TiTa3Nb2 intermetallic in Cmmm was studied in r2SCAN, where its density equals 12.00 g/cm³, its energy above competing phases equals 41 meV/atom, its cohesive energy equals 6.87 eV/atom and its states at Fermi level equals 1.33 per eV per atom.

CuZn2AlSe4 (copper zinc aluminum selenide) in I-4 was studied in r2SCAN, where its volume equals 22 Å³ per atom.

Within r2SCAN, RuPt15B16 (ruthenium platinum boride) in Cm is found to have a bulk modulus of 200 GPa.

Within r2SCAN+rVV10, UTiNb2O10 (uranium titanium niobium oxide) in Fddd is found to have an energy of formation of -3.1 eV per atom.

TiPmSbO6 in P312 was studied in r2SCAN, where its volume equals 13 Å³ per atom.

Within r2SCAN+rVV10, the (1 0 2) surface of chalcopyrite AlCuSe2 in I-42d is found to have a surface energy of 0.7 J/m².

Sc5Se6 (scandium selenide) in C2/m was studied in r2SCAN, Reuss's bound at 300 K, where its Reuss bulk modulus at 300 K by r2SCAN equals 67.9 GPa.

Zr2CuSb3 (zirconium copper antimonide) in P-4m2 was studied in r2SCAN (remark: with most of the surface rearranged), where its elongation of the equilibrium shape equals 1, its flatness of the equilibrium shape equals 1.329, its share of the equilibrium shape on its main form of face equals 38 %, its mean surface energy of the equilibrium shape equals 0.87 J/m², its formation energy of a 5 nm particle equals -0.367 eV per atom and its sphericity of the equilibrium shape equals 0.90.